bare Mo(110), surface Mo atom (bonded to 10 Mo, and to O of the adsorbate; 0.1 Å above the adsorbate-free surface's top heavy atom; one of 3 alike) beside intact adsorbed Si(OEt)4, coverage 0.89 per nm²
functional: r2SCAN+rVV10
remark: partly dissociated, with a bond stretched by over 18%
shortest bond length Mo-Mo: 2.67 Å
longest bond length Mo-Mo: 3.19 Å
bond length Mo-O (to the adsorbate): 2.21 Å